DFT results

According to r2SCAN ΔSCF on r2SCAN+rVV10 geometries, a surface Hf atom (bonded to 6 O, and to Cl of the adsorbate; 1.3 Å below the adsorbate-free surface's top heavy atom) beside reacted SiMe2Cl2 (split into C2H6ClSi (on O) and Cl (on Hf)) on OH-terminated amorphous HfO2 (6.7 OH nm⁻²) (surface coverage 0.84 nm⁻²) (remark: its lab check passed, but had no case like this; one small patch, and a learned potential made the glass; other products may be lower; less sure for a transition metal in a compound) has a Hf 4f7/2 BE shift from the substrate signal of 0.89 eV, an initial-state part of BE(Hf 4f7/2) − BE(substrate Hf 4f7/2) of 0.70 eV and a relaxation contribution to the Hf 4f7/2 chemical shift with respect to the substrate peak of 0.19 eV.